First-principles data

Formula; Symmetry; System; Theory; Computed band gap [eV]
LaInAl2O6; #155; -; GW (G0W0@PBE); 3.33
CBr2Se4; #33; uniaxial [010] strain of -0.75%; DSH; 2.97
MnTiSb2; #164; -; DFT (PBEsol); 0.00
In2Ga3AlAs6; #21; +3% biaxial strain parallel to (001); HSE06 hybrid DFT; 0.73